Q: What does DFT (r2SCAN) give for an O atom (neighbours Ga at 1.89 Å (which has 4 O), Ga at 1.89 Å (4 O), In at 2.21 Å (5 O); 2.49 Å from the defect) at interstitial H (charge -1; as H on metal; nearest metals In at 1.7 Å, Ga at 2.4 Å, Ga at 2.9 Å, In at 2.9 Å and In at 3.2 Å) in amorphous In-Ga-Zn oxide (In:Ga:Zn = 3:1:1) (remark: such values missed their lab check; a learned potential made the glass; usually not the lowest form at this charge)?
A: The quadrupole coupling C_Q of ¹⁷O is 5.15 MHz and the field-gradient asymmetry η is 0.84.

Q: What does r2SCAN with semicore states give for an O atom (bonded to 1 In and 2 Ga at 1.81 to 2.20 Å) in amorphous In-Ga-Zn oxide (In:Ga:Zn = 2:1:1) (defect-free, quenched sample 8) (remark: such values missed their lab check; a learned potential made the glass)?
A: The quadrupole coupling C_Q of ¹⁷O is -4.63 MHz.